DFT-PBEsol predicts that Rb2AuCuTe2(010) (C2/m) (8.1 Å slab) has an electron affinity of 3.09 eV.

HISS predicts that the (010) surface of CaP4 (P21/c) (10.3 Å film) has an electron affinity of 3.43 eV.

DFT (r2SCAN) predicts that BiAsS3(010) (Pnma) (5.7 Å slab) has an electron affinity of 4.44 eV.

DFT (r2SCAN) gives Hg3Zn2Te5(100) (Imm2) (8.9 Å slab) an electron affinity of 3.96 eV.

HISS predicts that PbMn2Cl6(11-20) (P-31m) (12.9 Å slab) has an electron affinity of 3.07 eV.

r2SCAN+rVV10 predicts that Ti3Pt2NiGe3(11-20) (P3m1) (4.1 Å slab) has an electron affinity of 4.12 eV.

HLE16 predicts that a (100) film of Rb2NiH4 (about 9 Å thick (on the ordered crystal's own axes), with Cl for the outermost H) has an electron affinity of 5.04 eV.

r2SCAN+rVV10 predicts that Y2SSeH2(11-20) (P-3m1) (3.8 Å slab) has an electron affinity of 4.18 eV.